First-principles data

According to r²SCAN, an ultrathin sheet of Ge2Bi2InGaSe8 (remark: doubtful: it includes the strain energy of another functional's geometry) has an energy of mixing from GeBiInSe4 and GeBiGaSe4 as such sheets of 4.860 meV/atom.